rev-vdW-DF2 predicts that PtTeCl2 [P-1] has a G_VRH of 15.23 GPa, a Young's modulus (Voigt–Reuss–Hill average) of 38.56 GPa and a ν_VRH of 0.266. PBEsol predicts that the (100) face of LaFeCoB2 [I-4m2, No. 119] (film thickness 7.3 Å) has a work function φ of 3.97 eV. PBEsol predicts that neutral molybdenum on the bromine site (Mo_Br) in Mo3S3Br [R-3, No. 148] (28-atom cell, chemical potentials of the pure elements) has a formation enthalpy of 5.30 eV. HSE06 gives a gadolinium-for-tantalum substitution (Gd_Ta) in double perovskite Sr2AlTaO6 [Fm-3m, No. 225] (1/4 substitution) (remark: doubtful: it includes the strain energy of another functional's geometry) an energy of substitution of 7.40 eV. PBEsol predicts that the (100) face of Zr6MoAg [C2/m, No. 12] (film thickness 11.6 Å) has a work function φ of 3.96 eV. r2SCAN+rVV10 predicts that MoNi8 [I4/mmm, No. 139] has a DOS within ~0.4 eV of EF of 1.216 states/eV per atom. PBEsol gives the (110) face of Y3ZnGa2 [P4/mmm, No. 123] (film thickness 9.9 Å) a DOS within ~0.2 eV of EF of 0.735 states/eV per atom. HSE06 gives a rhodium-for-silver substitution (Rh_Ag) in chalcopyrite AgGaTe2 (1/8 substitution) a calculated energy separation between the highest filled and lowest empty states of 0.000 eV. HSE06 gives the (100) face of SrRu2GeAs [I4mm, No. 107] (film thickness 4.2 Å) a calculated bandgap energy of 0.00 eV. HSE06 gives GaAl5GeBN8 [Fmm2, No. 42] (distant pair) a calculated largest gap near EF of 2.183 eV and a calculated energy separation between the highest filled and lowest empty states of 0.801 eV. PBEsol gives ordered CdS0.5Te0.5 [Pmn21, No. 31] a ΔHf of -0.49 eV atom⁻¹. PBEsol gives V4WRu [P4/mmm, No. 123] a cell volume per atom of 13.4 Å³ per atom.